DFT-r2SCAN predicts that ZnAgCa$_{2}$ (#38) has an absorptive part of the interband relative permittivity at 3 eV of 3.3 and an absorptive part of the interband relative permittivity at 5 eV of 2.5. DFT-r2SCAN predicts that V$_{2}$NbC$_{2}$ (#166) has an absorptive part of the interband relative permittivity at 0.5 eV of 57, an absorptive part of the interband relative permittivity at 0.75 eV of 34, an absorptive part of the interband relative permittivity at 1 eV of 28, an absorptive part of the interband relative permittivity at 1.25 eV of 32, an absorptive part of the interband relative permittivity at 1.5 eV of 28 and an absorptive part of the interband relative permittivity at 2 eV of 24.